crystal & symmetry & system & method & remark & result \\
\hline
calcium selenate & Cmce & substitutional vanadium on the Se site, site fraction 1/4 & r2SCAN & - & net magnetic moment of the simulation cell (spin only) 1 μB; maximum local spin moment 0.579 μB \\
L12 Pd₃Y(111) surface & - & film 9.4 angstroms in thickness & r2SCAN+SOC & - & density of states N(E) averaged over approximately E_F ± 0.2 eV 0.392 states/eV per atom \\
Ga₅In₃Sb₈ & P3m1 & neutral In vacancy (site 3 of 3), 48-atom supercell & r2SCAN+D4 & doubtful: the moment doesn't fit the electron count, so bands are partly filled on this k-mesh & calculated energy gap between occupied and unoccupied states 0.000 eV \\
NTaV₂(010) surface & C2/m & film 8.7 angstroms in thickness & PBEsol & - & density of states N(E) averaged over approximately E_F ± 0.2 eV 0.822 states/eV per atom \\